Calculated properties

formula, space group, system, method, E_vac − E_CBM [eV]
LaCuO3, Pbcm, "(010) surface, 12.6 Å film", HSE06, 3.63